Within r²SCAN+rVV10, an O atom (in C2H5O; bonded to C, and to Si of the surface) of reacted Si(OEt)4 (split into C6H15FO3Si (with F from the slab, with no bond to the surface) and C2H5O (on Si)) on F-terminated Si(100)-(2×1) (one F per dimer atom) (θ = 0.85 nm⁻²) (remark: other products may be lower) is found to have a bonded O–C distance of 1.44 Å, an O(adsorbate)-Si(surface) bond distance of 1.62 Å and a height h above the top non-H atom of the adsorbate-free slab of 0.0 Å.
Within RPBE on rescaled r²SCAN geometries, a free-standing 0.42 nm thick (100) film of Cu3Al [Pmmn] (with the a axis shorter than b, 2 atomic layers) (remark: this method missed its lab check on elements' work functions) is found to have a work function of 4.44 eV.
Cu on the Ti site in tetragonal SrTiO3 [I4/mcm] (overall spin moment 1 μB when the defect charge is +2, 0 μB when it is +1) was studied in DD-r²SCAN (remark: a lower electronic state was found; depends on the cell's size; may include a distortion of the host itself; from an extrapolated curve; such barriers missed their lab check, and real ones can be far lower), where its E_b (Marcus), electron capture, q = +2 equals 0.61 eV, its classical barrier for hole capture at charge state +1 (configuration-coordinate diagram) equals 0.06 eV and its Marcus barrier height for hole trapping at the defect with charge +1 equals 0.08 eV.
Within r²SCAN+rVV10, the band of the rock of SiH3 bonded to O (2 modes per cell) at the reacting site after the step O-H* + SiH3(NiPr2) → O-SiH3* + HNiPr2 on amorphous SiO2 with a surface OH density of 4.1 nm⁻² (1.5 nm² surface cell) (remark: such values missed their lab check in r2SCAN+rVV10; one small patch, and a learned potential made the glass; the product may have lower forms; less sure, as it couples to atoms that were held) is found to have a harmonic vibrational frequency of the band's lowest mode of 738 cm⁻¹, a maximum harmonic wavenumber among the band's modes of 755 cm⁻¹, a vibrational wavenumber (harmonic, probing field normal to the surface) of 755 cm⁻¹ and a harmonic frequency for in-plane polarization of 739 cm⁻¹.
Within DD-PBE0 on r²SCAN geometries, an excess Ga atom in non-crystalline Al3O3N (ground-state site in each structural model, averaged over models) (remark: not checked against measurements; a learned potential made the glass) is found to have a charge-state transition level (+3/+1) referenced to the VBM of 2.92 eV.
Within r2SCAN meta-GGA, F diffusion along the coincidence interface of W(001) with TiN(001) (periodic interface cell with 8:9 surface cells, 45° between the lattices, TiN strain -0.2% × -0.2%) (remark: this method missed its lab check; an idealized interface) is found to have a Q along [010] (formation + migration) of 2.21 eV, a Q along [-100] (formation + migration) of 2.21 eV, an activation energy difference relative to bulk diffusion, along the easiest direction of 1.26 eV and a Q_gb,min − Q_bulk + E_seg of -3.92 eV.
Within DD-PBE0 on HSE06 geometries, B on the Al site adjacent to B on the Al site in w-AlN (charge -1, spin 1/2, about C1 symmetry, nucleus: Al with 4 N at 1.88 to 2.01 Å, 3.18 Å from the atom with the most spin) (remark: this charge is never the stable one) is found to have a quadrupole coupling constant C_Q(²⁷Al) of 8.20 MHz and a Voronoi atomic spin population ρ of 0.021 electrons.
Within optB86b-vdW on r²SCAN geometries, Sc in solid solution in Ni-Al compound Ni2Al3 [P-3m1] (element-rich limits at μ_i = μ_i(pure element) or where a vacancy formation energy reaches zero, other compounds neglected) (remark: the same calculation in r2SCAN missed its lab check; this route is in doubt) is found to have an equilibrium E_a for Al-vacancy-assisted diffusion from the ground-state site, Ni-rich of 2.45 eV and an equilibrium activation energy for diffusion by the Al vacancy mechanism, relative to its most stable site (Al-rich limit) of 3.48 eV.
Within r2SCAN meta-GGA, an O atom (bonded to 4 In; to 3 In without the defect; 3.16 Å from the defect) at interstitial H (charge -1; as a hydroxyl; nearest metals Ga at 2.4 Å, In at 2.5 Å, In at 2.6 Å, In at 2.6 Å and In at 2.9 Å) in amorphous In-Ga oxide (In:Ga = 2:1) (remark: such values missed their lab check; a learned potential made the glass; it may ionize in a larger cell; metals trap two of the electrons, and in HSE06 such forms are almost never as stable as charge +1) is found to have a ¹⁷O quadrupolar coupling constant C_Q of -2.51 MHz and an EFG asymmetry parameter η of 0.20.
Within DFT (PBEsol), the band of the bend of OH bonded to two Hf (the highest in wavenumber of 4 such; one mode per cell) at the reacting site after the step O-H* + O-Hf(OH)3* → (O)2Hf(OH)2* + H2O (earlier: HfCl4 binds at O-H and loses Cl as HCl, then H2O replaces the grafted group's Cl with OH, releasing HCl (three times)) on hydroxylated monoclinic HfO2(-111), with 2.3 terminal OH and 2.3 bridging OH per nm² (1.3 nm² cell) (remark: such values missed their lab check in r2SCAN+rVV10; the product may have lower forms) is found to have a harmonic frequency ω of 1135 cm⁻¹.
Within DD-RSH-CAM, Fe in an interstitial position in ferroelectric orthorhombic ZrO2 (remark: a lower state may be missing; a charge may not be stable; a further charge may be stable; the carriers may be the host's own; this method missed its lab check) is found to have a most positive thermodynamically stable charge state of 5 e.
Fe on the Si site in 4H-SiC (hexagonal Si site, spin moment 3 μB in charge state +1 and 4 μB in charge state 0) was studied in DD-r²SCAN (remark: the spin is unsure), where its charge-state transition level (+1/0) referenced to the VBM equals 0.60 eV and its charge-state transition level (+1/0) under the CBM equals 2.90 eV.
SiI2OC(CH3)(CHC(CH3)(O))* → SiIOC(CH3)(CHC(CH3)(O))* + I* on Co/Si-terminated CoSi2(110) was studied in r²SCAN+rVV10//rev-vdW-DF2 (remark: the same calculation in rev-vdW-DF2 missed its lab check), where its intrinsic activation energy of the surface step, from the adsorbed reactant equals 0.09 eV.
Zn on the Ga site adjacent to Fe on the Ga site in monoclinic Ga2O3 (charge 0, spin 2, on the Ga site with 4 O at a mean 1.84 Å and the Ga site with 6 O at a mean 2.00 Å, about C1 symmetry, nucleus: O with 3 Ga at 1.88 to 2.12 Å and 1 Fe at 1.99 Å, 1.99 Å from the atom with the most spin) was studied in DD-PBE0 on HSE06 geometries, where its isotropic hyperfine interaction with the oxygen-17 nucleus equals -8.55 MHz, its anisotropic ¹⁷O hyperfine coupling constant b (A∥ = a + 2b) equals -1.30 MHz, its quadrupolar coupling constant χ of oxygen-17 equals 2.27 MHz and its Voronoi atomic spin population ρ equals 0.029 electrons.
Within HSE06 hybrid DFT, interstitial H near the HfSiO4/Si(001) interface (0.2 Å into the amorphous HfSiO4 from interface 2, the lower (001) face of Si against HfSiO4, bonded to 2 Si at charge +1, bonded to 1 Si at charge -1) (remark: one site in one model; shallow levels aren't counted) is found to have a stable defect charge at E_F − E_V = 0, with E_V that of Si of 1 e and a stable charge q with the Fermi energy at the bottom of the Si conduction band of -1 e.
The etch step (*Ge)2(*GeH)Ge(OH) + HCl(g) → (*Ge)2GeCl(OH) + *GeH2 (HCl breaking the Ge-Ge dimer bond) on Ge(100)-2×1 with each dimer capped by one OH and one H and all OH aligned along one side of the row (at the Ge that loses its 2.51 Å bond, starting from O at 1.80 Å and Ge at 2.44, 2.45, 2.51 Å, 1.28 nm² surface cell) was studied in r²SCAN+rVV10 (remark: this method missed its lab check on barriers; a higher saddle may lie on the way; a lower path may exist), where its barrier height relative to the separated reactants equals 0.84 eV and its reverse activation barrier equals 1.57 eV.
One N2 molecule in amorphous SiOₓ with x = 1.75 (modelled as Si40O70) (at one cell's bottleneck, in a ring of 7 Si and 7 O atoms, centred 1.9 Å from the nearest atom of the undisturbed glass, closest contact N to O 2.51 Å, at the transition state) was studied in r²SCAN+rVV10 (remark: the glass is a bond-switching model), where its QTAIM charge of the molecule equals -0.02 e, its intramolecular bond distance equals 1.112 Å, its displacement of the most displaced atom of the amorphous host equals 0.92 Å and its strain energy of the glass network equals 0.66 eV.
BaSnO3 (barium tin oxide) [Pm-3m] (cubic perovskite, [111] uniaxial-stress tensile loading, transverse and shear stresses relaxed) was studied in r2SCAN meta-GGA, where its true axial stress σ_t under 1% tensile strain equals 2.51 GPa, its true axial stress σ_t under 2.5% tensile strain equals 6.08 GPa, its true axial stress σ_t under 5% tensile strain equals 11.6 GPa, its true axial stress σ_t under 7.5% tensile strain equals 16.5 GPa and its true axial stress σ_t under 10% tensile strain equals 20.9 GPa.
Within ωB97M-V//ωB97X-D3(BJ), the reactant complex of the gas-phase oxidative addition WCp2 + N2H4 → W(NH2)2Cp2 (triplet) (remark: not checked against measurements; strong spin-orbit coupling is left out) is found to have a H − H(separated reactants) at 298 K of -15.8 kJ mol⁻¹.
The band of the symmetric C-H stretch of CH3 bonded to Si (one mode per cell) at the reacting site after the step SiHMe3 → SiMe3* + H* on clean Mo(110) (1.1 nm² surface cell) was studied in rev-vdW-DF2 (remark: such values missed their lab check in r2SCAN+rVV10; the product may have lower forms), where its harmonic frequency ω equals 2918 cm⁻¹.
Within binary-encounter-Bethe (BEB) theory on G0W0 levels//ωB97X-D3(BJ), gaseous PbH2 (name: lead dihydride) (remark: not checked against measurements; too low, as an outer core shell is left out) is found to have a total electron impact ionisation cross-section at 10 eV of 0.283 Å², a total electron impact ionisation cross-section at 12 eV of 1.17 Å², a total electron impact ionisation cross-section at 15 eV of 2.40 Å², a total electron impact ionisation cross-section at 20 eV of 3.93 Å², a total electron impact ionisation cross-section at 30 eV of 5.49 Å² and a total electron impact ionisation cross-section at 50 eV of 6.02 Å².
Li on the Ga site adjacent to Fe on the Ga site in wurtzite GaN (charge -1, spin 3, about Cs symmetry, nucleus: Ga with 4 N at 1.94 to 1.95 Å, 3.21 Å from the atom with the most spin, mean of 2 alike) was studied in PBEsol on HSE06 geometries (remark: a state with opposed spins is lower; not HSE06's ground state; not a gapped ground state in this method), where its ⁶⁹Ga quadrupole coupling constant equals -2.40 MHz and its Voronoi atomic spin population ρ equals 0.014 electrons.
Within HSE06 + one-dimensional multiphonon theory, Sn on the Ga site adjacent to N on the O site in InGaZnO4 (indium gallium zinc oxide) [P2/m] (ordered cation arrangement, at the O site with 2 Ga and 2 Zn nearest neighbours, mean distance 2.03 Å, net magnetization 1 μB in charge state +1 and 0 μB in charge state 0, metastable structure in charge state 0) (remark: depends on where the coupling is taken; such values missed their lab check badly, and real capture can be far faster) is found to have a direct non-radiative multiphonon capture cross-section for holes at 300 K, defect initially in charge state 0 of 4.7e-15 cm², a direct non-radiative multiphonon capture cross-section for holes at 150 K, defect initially in charge state 0 of 4.6e-15 cm², a direct non-radiative multiphonon capture cross-section for holes at 450 K, defect initially in charge state 0 of 5.3e-15 cm², a direct multiphonon rate coefficient for hole capture at T = 300 K into the defect with initial charge q = 0 of 3.9e-08 cm³/s and an E_a(σ_p) near 300 K, q = 0 before capture of 0.01 eV.
Within RPBE//rev-vdW-DF2, Si3H8* → SiH3SiH2* + SiH3* on tetragonal MoSi2(112) (Si-terminated) with 6.5 Br/nm² preadsorbed (supercell area of 1.24 nm²) (remark: the surface itself rearranges; the layer rearranges into a higher form than its reference, and a lower one may exist; the layer has a lower arrangement that the search missed; the barrier may be too high, as the path starts above the reactants' lowest state) is found to have an activation energy of the reverse reaction from the separately adsorbed products of 1.62 eV.
Within r2SCAN meta-GGA, vacancy-assisted Os migration in VN (vanadium nitride) [P-6m2] (V-site substitutional–vacancy pair, vacancy also on the V site) is found to have a Bader charge on Os in the most stable configuration of 1.12 e, a m_Os, lowest-energy state of 0.02 μB, a defect-induced volume change upon relaxation, lowest-energy state of 0.4 Å³ and a shortest Os–N interatomic distance in the most stable configuration of 2.04 Å.
Li on the Zr site in ordered Hf0.5Zr0.5O2 [P-1] (ordered alloy) was studied in DD-RSH-CAM, where its most positive thermodynamically stable charge state equals 1 e and its lowest stable charge state equals -3 e.
N on O's site with added H near the interface of amorphous Al2O3 on ZnO(11-20) (2.3 angstroms inside the ZnO from interface 1) was studied in HSE06 hybrid DFT (remark: one site in one model; the passivant doesn't stay bonded at the defect; an unsure charge correction; not checked against measurements), where its binding energy with respect to free atomic hydrogen (positive if favorable) for a Fermi level at the ZnO valence band edge equals 3.86 eV.
Within ωB97M-V/SMD//B3LYP-D4, aqueous H2O2 oxidation, with HF participating, of the Si–Ge bond in a cluster mimicking SiGe (SiH(GeH3)2-GeH3) (3 more H2O in the explicit shell, preassociated etchant at 1 mol/L, alternative to the lowest route, oxidation in one elementary step) (remark: this method missed its lab check; ωB97M-V's barriers for Ge and SiGe are far above those from measured etch rates) is found to have a Gibbs free energy barrier at 25 °C (largest rise from the reactants or any preceding minimum) of 142.0 kJ mol⁻¹.
the aqueous cleavage of the Ge-O bond of GeH(GeH3)2-OH (a cluster model of germanium) by acid hydrolysis with H3O⁺ (microsolvated by 3 extra waters, 1 mol/L etchant, associative route) was studied in LC-ωPBE-D3(BJ)/SMD//B3LYP-D4 (remark: this method missed its lab check; rough, as its top isn't a saddle), where its Gibbs free energy barrier at 25 °C (largest rise from the reactants or any preceding minimum) equals 27.1 kJ mol⁻¹ and its log10 of the per-bond transition state theory rate in s⁻¹ at 25 °C in 1 M etchant equals 8.0.
Within ωB97X-D3(BJ), the gas-phase protolysis Ru(acac)2(CO)2 + N2H4 → Ru(NH2NH)(acac)(CO)2 + Hacac (Hacac: acetylacetone (enol), acac: acetylacetonate) is found to have a H–O internuclear separation for the new bond in the second-listed product of 1.01 Å and a H–O Mayer bond order in the second product (new bond) of 0.86.
The reaction NH2(surface) + HF(g) → F(surface) + NH3(g) on β-Si3N4(10-10) with surface densities of 4.5 nm⁻² NH2 and 4.5 nm⁻² NH, following replacement of 3.0 nm⁻² NH2 with F (1.32 nm² supercell) was studied in RPBE//r²SCAN+rVV10 (remark: not checked against measurements), where its mean reaction energy between zero coverage and this coverage equals -1.14 eV and its incremental reaction energy, averaged from 1.5 per nm² up to this coverage equals -1.09 eV.
A surface O atom (bonded to H and Al, and to Nb of the adsorbate; donating 2 H bonds to O; 0.2 Å above the adsorbate-free surface's top heavy atom) beside intact adsorbed Nb(OEt)5 on α-Al2O3 (0001) (hydroxylated, bridging OH: 15.3 nm⁻²) (θ = 0.73 nm⁻²) was studied in PBEsol ΔSCF on r²SCAN+rVV10 geometries (remark: its lab check passed, but had no case like this), where its O 1s BE (vs. E_vac of the adsorbate-free surface, one-point calibration to experiment) equals 535.91 eV and its O 1s chemical shift referenced to the substrate's own O 1s line equals 1.57 eV.